Computed values

| Compound | Space group | Functional | Result |
|---|---|---|---|
| MnRuSi | Pnma | r²SCAN | 3d orbital population per Mn atom (occupied states) 5.5; EF-referenced center of mass of the occupied Mn 3d partial DOS -3.05 eV; 4d orbital population per Ru atom (occupied states) 7.6; EF-referenced center of mass of the occupied Ru 4d partial DOS -2.77 eV; 3p orbital population per Si atom (occupied states) 2.9; EF-referenced center of mass of the occupied Si 3p partial DOS -4.03 eV |
| Na2SrUTe4 | I-4m2, no. 119 | r2SCAN+rVV10 | 6d orbital population per U atom (occupied states) 2.4; 5f orbital population per U atom (occupied states) 3.0; occupied U 5f band center relative to the valence band maximum -0.59 eV; 5s orbital population per Te atom (occupied states) 1.7; occupied Te 5s band center relative to the valence band maximum -10.09 eV; 5p orbital population per Te atom (occupied states) 4.9 |
| CaPd2Sn | Pmmn, no. 59 | r²SCAN | 4d orbital population per Pd atom (occupied states) 9.5; EF-referenced center of mass of the occupied Pd 4d partial DOS -3.05 eV; 5s orbital population per Sn atom (occupied states) 1.5; EF-referenced center of mass of the occupied Sn 5s partial DOS -7.81 eV; 5p orbital population per Sn atom (occupied states) 3.2; EF-referenced center of mass of the occupied Sn 5p partial DOS -2.88 eV |
| Rb2Pb(SeO4)2 | R-3m, no. 166 | r²SCAN | 4p orbital population per Se atom (occupied states) 1.4; occupied Se 4p band center relative to the valence band maximum -5.16 eV; 2p orbital population per O atom (occupied states) 4.9; occupied O 2p band center relative to the valence band maximum -2.15 eV |
| Na5PaS5 | C2/m, no. 12 | r²SCAN | 6d orbital population per Pa atom (occupied states) 2.8; 5f orbital population per Pa atom (occupied states) 1.7; occupied Pa 5f band center relative to the valence band maximum -0.89 eV; 3p orbital population per S atom (occupied states) 4.9; occupied S 3p band center relative to the valence band maximum -1.26 eV |
| C14 CaAl2 | - | r²SCAN | 3p orbital population per Al atom (occupied states) 2.5; EF-referenced center of mass of the occupied Al 3p partial DOS -2.86 eV |
| Ti6GeSb2 | P-62m, no. 189 | r²SCAN | 3d orbital population per Ti atom (occupied states) 3.0; EF-referenced center of mass of the occupied Ti 3d partial DOS -1.70 eV; 4s orbital population per Ge atom (occupied states) 1.3; EF-referenced center of mass of the occupied Ge 4s partial DOS -9.61 eV; 4p orbital population per Ge atom (occupied states) 3.3; EF-referenced center of mass of the occupied Ge 4p partial DOS -3.41 eV |
| Ba3Pd4Sb4 | Pmmm, no. 47 | r2SCAN+rVV10 | 5p orbital population per Sb atom (occupied states) 3.9; EF-referenced center of mass of the occupied Sb 5p partial DOS -2.72 eV |
| CdCoP2O7 | P1 | r2SCAN+U | 2p orbital population per O atom (occupied states) 5.1; occupied O 2p band center relative to the valence band maximum -3.66 eV |
| C6H13Cl2Fe2NO11 | Cc | r2SCAN+U+rVV10 | 2p orbital population per C atom (occupied states) 2.3; occupied C 2p band center relative to the valence band maximum -5.01 eV; 2p orbital population per O atom (occupied states) 4.8; occupied O 2p band center relative to the valence band maximum -3.58 eV; 3p orbital population per Cl atom (occupied states) 5.6; occupied Cl 3p band center relative to the valence band maximum -0.97 eV |
| LiLa2Ge4Si2 | Cmmm | r²SCAN | 4p orbital population per Ge atom (occupied states) 2.6; EF-referenced center of mass of the occupied Ge 4p partial DOS -2.88 eV; 3p orbital population per Si atom (occupied states) 2.8; EF-referenced center of mass of the occupied Si 3p partial DOS -2.54 eV |
| SrCo2Si2 | Fddd | r²SCAN | 3d orbital population per Co atom (occupied states) 8.1; EF-referenced center of mass of the occupied Co 3d partial DOS -2.04 eV; 3p orbital population per Si atom (occupied states) 3.1; EF-referenced center of mass of the occupied Si 3p partial DOS -3.27 eV |
| Ba4Rh2Ag5 | P2/m, no. 10 | r²SCAN | 5p orbital population per Ba atom (occupied states) 6.0; EF-referenced center of mass of the occupied Ba 5p partial DOS -13.85 eV; 4d orbital population per Rh atom (occupied states) 8.8; EF-referenced center of mass of the occupied Rh 4d partial DOS -1.70 eV; 4d orbital population per Ag atom (occupied states) 9.9; EF-referenced center of mass of the occupied Ag 4d partial DOS -4.82 eV |
| C12H14CaN2O8 | C2/m, no. 12 | r2SCAN+rVV10 | 2p orbital population per C atom (occupied states) 2.5; occupied C 2p band center relative to the valence band maximum -5.19 eV; 2p orbital population per O atom (occupied states) 4.8; occupied O 2p band center relative to the valence band maximum -3.42 eV; 2p orbital population per N atom (occupied states) 3.7; occupied N 2p band center relative to the valence band maximum -5.29 eV |
| Sc2Mg3Zr3 | Amm2, no. 38 | r²SCAN | 3d orbital population per Sc atom (occupied states) 1.9; EF-referenced center of mass of the occupied Sc 3d partial DOS -1.04 eV; 4d orbital population per Zr atom (occupied states) 3.4; EF-referenced center of mass of the occupied Zr 4d partial DOS -1.14 eV |
| La2Ir4Sn3Ge | P-4m2, no. 115 | r²SCAN | 4p orbital population per Ge atom (occupied states) 2.7; EF-referenced center of mass of the occupied Ge 4p partial DOS -3.43 eV |
| Au2Al2Sn | P63/mmc, no. 194 | r²SCAN | 5p orbital population per Sn atom (occupied states) 2.8; EF-referenced center of mass of the occupied Sn 5p partial DOS -3.55 eV |
| LaY2Cu4Ge4 | Immm | r²SCAN | 3d orbital population per Cu atom (occupied states) 9.7; EF-referenced center of mass of the occupied Cu 3d partial DOS -3.15 eV; 4s orbital population per Ge atom (occupied states) 1.4; EF-referenced center of mass of the occupied Ge 4s partial DOS -8.77 eV; 4p orbital population per Ge atom (occupied states) 3.3; EF-referenced center of mass of the occupied Ge 4p partial DOS -2.76 eV |
| hexahydroborite (Ca[B(OH)4]2·2H2O) | - | r2SCAN+rVV10 | 1s orbital population per H atom (occupied states) 0.4; occupied H 1s band center relative to the valence band maximum -6.00 eV; 2p orbital population per B atom (occupied states) 1.1; occupied B 2p band center relative to the valence band maximum -5.08 eV; 2p orbital population per O atom (occupied states) 5.0; occupied O 2p band center relative to the valence band maximum -2.75 eV |
| Ba2Ag3GaAl4 | P-4m2 | r²SCAN | 4p orbital population per Ga atom (occupied states) 2.5; EF-referenced center of mass of the occupied Ga 4p partial DOS -2.81 eV; 3p orbital population per Al atom (occupied states) 2.5; EF-referenced center of mass of the occupied Al 3p partial DOS -2.33 eV |
| Nb3VSe8 | R-3m | r2SCAN+rVV10 | 4d orbital population per Nb atom (occupied states) 4.0; 3d orbital population per V atom (occupied states) 3.8; EF-referenced center of mass of the occupied V 3d partial DOS -1.88 eV; 4p orbital population per Se atom (occupied states) 4.3; EF-referenced center of mass of the occupied Se 4p partial DOS -3.25 eV |
| Ti3Se | I-4, no. 82 | r²SCAN | 3d orbital population per Ti atom (occupied states) 3.1; EF-referenced center of mass of the occupied Ti 3d partial DOS -1.41 eV; 4p orbital population per Se atom (occupied states) 4.5; EF-referenced center of mass of the occupied Se 4p partial DOS -5.99 eV |
| Sr2Ir3ZnSi4 | P-4m2, no. 115 | r²SCAN | 5d orbital population per Ir atom (occupied states) 8.3; EF-referenced center of mass of the occupied Ir 5d partial DOS -3.12 eV; 3d orbital population per Zn atom (occupied states) 9.9; EF-referenced center of mass of the occupied Zn 3d partial DOS -7.78 eV; 3p orbital population per Si atom (occupied states) 3.0; EF-referenced center of mass of the occupied Si 3p partial DOS -3.69 eV |
| Ta5Cu | Cmmm, no. 65 | r²SCAN | 5d orbital population per Ta atom (occupied states) 4.1; EF-referenced center of mass of the occupied Ta 5d partial DOS -1.94 eV; 3d orbital population per Cu atom (occupied states) 9.6; EF-referenced center of mass of the occupied Cu 3d partial DOS -3.43 eV |
| Th2OsSi3 | Fmmm, no. 69 | r²SCAN | 6d orbital population per Th atom (occupied states) 2.8; EF-referenced center of mass of the occupied Th 6d partial DOS -2.71 eV; 5f orbital population per Th atom (occupied states) 0.5; EF-referenced center of mass of the occupied Th 5f partial DOS -1.76 eV; 5d orbital population per Os atom (occupied states) 7.2; EF-referenced center of mass of the occupied Os 5d partial DOS -2.43 eV |
| Ba3SrP2N6 | P-3m1, no. 164 | r²SCAN | 5p orbital population per Ba atom (occupied states) 5.9; occupied Ba 5p band center relative to the valence band maximum -12.83 eV; 3p orbital population per P atom (occupied states) 1.6; occupied P 3p band center relative to the valence band maximum -4.70 eV; 2p orbital population per N atom (occupied states) 4.5; occupied N 2p band center relative to the valence band maximum -2.58 eV |
| CuRe2(NH3)4O8 | P-1, no. 2 | r2SCAN+U+rVV10 | 3d orbital population per Cu atom (occupied states) 9.3; occupied Cu 3d band center relative to the valence band maximum -3.24 eV; 5d orbital population per Re atom (occupied states) 3.9; occupied Re 5d band center relative to the valence band maximum -5.68 eV; 2p orbital population per O atom (occupied states) 4.7; occupied O 2p band center relative to the valence band maximum -3.55 eV |
| C12H19NO3 | P1, no. 1 | r2SCAN+rVV10 | 2p orbital population per C atom (occupied states) 2.8; occupied C 2p band center relative to the valence band maximum -4.36 eV; 1s orbital population per H atom (occupied states) 0.6; occupied H 1s band center relative to the valence band maximum -5.03 eV; 2p orbital population per O atom (occupied states) 4.7; occupied O 2p band center relative to the valence band maximum -2.61 eV |
| CrP4 | C2/c | r²SCAN | 3d orbital population per Cr atom (occupied states) 5.3; occupied Cr 3d band center relative to the valence band maximum -2.45 eV; 3p orbital population per P atom (occupied states) 3.4; occupied P 3p band center relative to the valence band maximum -5.18 eV |
| CuCoIrS4 | Imma | r²SCAN | 3p orbital population per S atom (occupied states) 4.5; EF-referenced center of mass of the occupied S 3p partial DOS -4.18 eV |
| SrIr2In8 | Pbam, no. 55 | r²SCAN | 5d orbital population per Ir atom (occupied states) 8.2; EF-referenced center of mass of the occupied Ir 5d partial DOS -2.94 eV; 5s orbital population per In atom (occupied states) 1.1; EF-referenced center of mass of the occupied In 5s partial DOS -6.01 eV; 5p orbital population per In atom (occupied states) 2.1; EF-referenced center of mass of the occupied In 5p partial DOS -3.64 eV |
| BeGeAsP | I212121, no. 24 | r²SCAN | 4s orbital population per Ge atom (occupied states) 1.3; occupied Ge 4s band center relative to the valence band maximum -9.51 eV; 4p orbital population per Ge atom (occupied states) 2.4; 4s orbital population per As atom (occupied states) 1.4; occupied As 4s band center relative to the valence band maximum -11.15 eV; 4p orbital population per As atom (occupied states) 3.5 |